DFT results

1. triclinic AgAuGa2S8 (P-1, no. 2): MACE-MPA-0 (machine-learned potential) bulk modulus K 30 GPa
2. hexagonal Ta4SnC2As (P-6m2, no. 187): HSE bulk modulus K 212 GPa
3. rhombohedral Mo2RuCo3 (R-3m, no. 166): PET-OMat-S (machine-learned potential) bulk modulus K 233 GPa
4. cubic Mn3Si (Pm-3m, no. 221): PET-OMat-S (machine-learned potential) bulk modulus K 106 GPa
5. monoclinic AsFI2 (Cm, no. 8): rev-vdW-DF2 bulk modulus K 11 GPa
6. rhombohedral Ga3Al2P4Bi (R3m, no. 160): PET-MAD-S 1.6 (machine-learned potential) bulk modulus K 68 GPa
7. trigonal Ti2CoPd2Si4 (P-3m1, no. 164): GGA-PBEsol bulk modulus K 159 GPa
8. tetragonal RbBe4As3 (P4/mmm, no. 123), in the CsBe4As3 lattice: DFT-LDA bulk modulus K 43 GPa
9. rhombohedral Ag3NbS3Se (R3m, no. 160): r²SCAN bulk modulus K 24 GPa
10. tetragonal Y2Pd2In (P4/mbm, no. 127): r²SCAN bulk modulus K 92 GPa
11. monoclinic Mn2Co2Ni5 (C2/m, no. 12): MACE-MPA-0 (machine-learned potential) bulk modulus K 162 GPa
12. tetragonal Hg2Zn5Te7 (I-4m2, no. 119): MACE-MPA-0+D3(BJ) (machine-learned potential) bulk modulus K 49 GPa
13. trigonal La6Co2Pd (P-31m, no. 162): GGA-PBEsol bulk modulus K 22 GPa
14. GeS2 (P3121): GGA-PBEsol bulk modulus K 28 GPa [experiment: GeS2 (amorphous): bulk modulus 13.5 GPa]
15. PdNi4Ag (F-43m): SevenNet-l3i5 (machine-learned potential) bulk modulus K 202 GPa
16. tetragonal WRh2Al (P4/mmm, no. 123): GGA-PBEsol bulk modulus K 259 GPa
17. NbTaCr2C4 (R-3m): PET-OMat-S (machine-learned potential) bulk modulus K 232 GPa
18. orthorhombic FePd2PtNi4 (Pmmm, no. 47): PET-OMat-S (machine-learned potential) bulk modulus K 172 GPa
19. hexagonal HfNi7 (P-6m2, no. 187): r²SCAN bulk modulus K 200 GPa
20. Sc2FeAl4Sn2 (I4/mmm): GGA-PBEsol bulk modulus K 90 GPa
21. trigonal CrTiSiC3 (P3m1, no. 156): GGA-PBEsol bulk modulus K 189 GPa
22. hexagonal ScNiGa (P-62m, no. 189): PET-OMat-S (machine-learned potential) bulk modulus K 108 GPa
23. InGa4AlAs6 (Pmm2): PET-MAD-S 1.6 (machine-learned potential) bulk modulus K 63 GPa
24. tetragonal Nb5Se2 (I4/mmm, no. 139): rVV10 bulk modulus K 81 GPa
25. VPd5 (Cmmm): PET-OMat-S (machine-learned potential) bulk modulus K 173 GPa
26. Ti3Ru3GeSi2 (P-62m): SevenNet-0 (machine-learned potential) bulk modulus K 161 GPa
27. trigonal LaLuCu2Ni2 (P-3m1, no. 164): PET-OMat-S (machine-learned potential) bulk modulus K 82 GPa
28. trigonal W3Co4Ag (P3m1, no. 156): EAM (force field) bulk modulus K 154 GPa
29. orthorhombic Ni4TiSi3 (Cmm2, no. 35): MACE-MPA-0 (machine-learned potential) bulk modulus K 146 GPa
30. CoPtCu6 (P-6m2), on the lattice of CoPtNi6: GGA-PBEsol bulk modulus K 251 GPa
31. tetragonal Hf2CrIr2CuGa2 (P-4m2, no. 115): MACE-MPA-0 (machine-learned potential) bulk modulus K 180 GPa
32. trigonal ordered ScSb0.5As0.25P0.25 (P-3m1, no. 164): MACE-MPA-0 (machine-learned potential) bulk modulus K 74 GPa